DFT results

double perovskite Tb2NiMnO6 was studied in r²SCAN+U, where its average vibrational frequency of the terbium atoms equals 136 1/cm, its average vibrational frequency of the nickel atoms equals 240 1/cm, its average vibrational frequency of the manganese atoms equals 353 1/cm and its average vibrational frequency of the oxygen atoms equals 439 1/cm.
Within DFT-r2SCAN, Sc6Ru7Al16 in Fm-3m is found to have an average vibrational frequency of the scandium atoms of 186 1/cm, an average vibrational frequency of the ruthenium atoms of 160 1/cm and an average vibrational frequency of the aluminum atoms of 286 1/cm.